DFT results

## Mo_5 adsorbed on O-for-N substituted TiN(111) (the next N layer fully replaced by O), lowest form found, unreacted with the surface
RPBE results
remark: the same calculation in r2SCAN+rVV10 missed its lab check; an idealized termination
energy released per atom when isolated adatoms aggregate into the cluster (positive if exothermic): 0.85 eV
energy cost of splitting off one atom as an isolated adatom: 1.49 eV
E/atom above the bulk metal: 2.29 eV
Eb/n relative to isolated gas-phase atoms (positive = bound): 3.36 eV
energy required to break up into separate 3- and 2-atom clusters on the surface: 2.43 eV